Calculated properties

GeMg4O5 (space group I4/mmm) / r2SCAN meta-GGA / mean atomic volume: 10 Å³/atom
rhombohedral YAl2CNO (space group R-3m) / DFT (PBEsol) / calculated min. direct gap: 1.085 eV
ZnMn$_2$W (space group P4/mmm) / HSE06 hybrid DFT (remark: doubtful) / polycrystalline shear modulus in the Voigt-Reuss-Hill approximation: 74.34 GPa / Young's modulus (Voigt–Reuss–Hill average): 181.1 GPa / second-order elastic constant C$_{11}$: 187.3 GPa / second-order elastic constant C$_{12}$: 84.27 GPa / second-order elastic constant C$_{13}$: 69.37 GPa / second-order elastic constant C$_{33}$: 151.1 GPa
CF$_5$NS$_2$ (space group P$\bar{1}$), -1% biaxial strain in the (100) plane / rev-vdW-DF2 / strain energy: 0.213 meV/atom / mean in-plane stress (negative in compression): -0.164 GPa